Calculations on MgTi2Cr [P4/mmm, no. 123] with SevenNet-0 (machine-learned potential) yield a volume of 17.0 Å³ per atom.

Calculations on InAl3Sb2P2 [P3m1, no. 156] with r²SCAN yield an enthalpy of formation of -0.37 eV atom⁻¹.